KAg2SbSe4 [I-42m], (100) surface, 7.0 Å film by DFT-r2SCAN (remark: doubtful: the cells may differ in a second way, such as a distortion that only some of them made, so their differences needn't come from the stated change) → surface energy 0.15 J/m^2
intermetallic CsK2Au2 (100) surface [Cmc2_1, orthorhombic], 7.7 Å slab by DFT-r2SCAN → surface energy 0.18 J/m^2
intermetallic Ba5Ca (101) surface [P4/mmm, tetragonal], 13.7 Å slab by r2SCAN+SOC (remark: doubtful: it includes the strain energy of another functional's geometry) → surface energy 0.39 J/m^2
Al3InN2As2 (11-20) surface [P3m1, trigonal], 9.1 Å slab by vdW-DF3-opt2 (remark: doubtful: it includes the strain energy of another functional's geometry) → surface energy 0.48 J/m^2